DFT results

## gas-phase dissociative ionization e⁻ + Ta(NEt2) → Ta⁺ + NEt2 + 2 e⁻
B2GP-PLYP-D3(BJ)//ωB97X-D3(BJ) results
remark: not checked against measurements; spin-contaminated; an atom's spin-orbit lowering may be too small
thermochemical threshold E$_{th}$(0 K): 11.21 eV

## gas-phase ion-pair formation e⁻ + SeMeBr → SeBr⁻ + CH3⁺ + e⁻
ωB97M-V//ωB97X-D3(BJ) results
remark: not checked against measurements
thermochemical threshold E$_{th}$(0 K): 9.86 eV

## gas-phase EI fragmentation pathway CoOCl$_{2}$ + e⁻ → CoOCl + Cl⁺ + 2e⁻
CCSD(T)//ωB97X-D3(BJ) results
remark: not checked against measurements; some of this molecule's thresholds have a large triples correction
thermochemical threshold E$_{th}$(0 K): 14.76 eV

## the gas-phase dissociative electron attachment e⁻ + SiCl2 → SiCl + Cl⁻
r²SCAN-D4//ωB97X-D3(BJ) results
remark: not checked against measurements
thermochemical threshold E$_{th}$(0 K): 0.86 eV

## gas-phase dissociative electron attachment e⁻ + GaCl2(OPh) → GaCl2⁻ + OPh
r²SCAN-D4//ωB97X-D3(BJ) results
remark: not checked against measurements
thermochemical threshold E$_{th}$(0 K): -0.23 eV

## the gas-phase dissociative ionization e⁻ + CHF2Cl → CHFCl⁺ + F + 2 e⁻
PBE0-D3(BJ)//ωB97X-D3(BJ) results
thermochemical threshold E$_{th}$(0 K): 13.40 eV

## gas-phase DEA reaction MoHCl$_{4}$ + e⁻ → MoHCl$_{3}$ + Cl⁻
B2GP-PLYP-D3(BJ)//ωB97X-D3(BJ) results
remark: not checked against measurements
thermochemical threshold E$_{th}$(0 K): -1.11 eV

## gas-phase dissociative ionization e⁻ + AlMe2(NiPr2) → AlMe(NiPr2)⁺ + CH3 + 2 e⁻
B2GP-PLYP-D3(BJ)//ωB97X-D3(BJ) results
remark: not checked against measurements
thermochemical threshold E$_{th}$(0 K): 8.97 eV

## gas-phase DEA reaction CoBr(CO)$_{2}$ + e⁻ → Co(CO)$_{2}$ + Br⁻
B2GP-PLYP-D3(BJ)//ωB97X-D3(BJ) results
remark: not checked against measurements; the double hybrid and the other functionals disagree; spin-contaminated
thermochemical threshold E$_{th}$(0 K): -0.77 eV

## gas-phase dissociative ionization e⁻ + Si2H5(NiPr2) → SiH3SiH2N(CH(CH3)2)CHCH3 + CH3⁺ + 2 e⁻, parent molecule: (diisopropylamino)disilane
r²SCAN-D4//ωB97X-D3(BJ) results
remark: not checked against measurements
thermochemical threshold E$_{th}$(0 K): 13.16 eV

## gas-phase dissociative ionization e⁻ + GeCl(OEt) → Ge(OEt)⁺ + Cl + 2 e⁻
ωB97M-V//ωB97X-D3(BJ) results
remark: not checked against measurements
thermochemical threshold E$_{th}$(0 K): 10.64 eV

## gas-phase dissociative electron attachment e⁻ + Mo(EtCp)(CO)2 → Mo(EtCp)(CO)⁻ + CO
ωB97M-V//ωB97X-D3(BJ) results
remark: not checked against measurements; a ground state's spin is unsure
thermochemical threshold E$_{th}$(0 K): 1.28 eV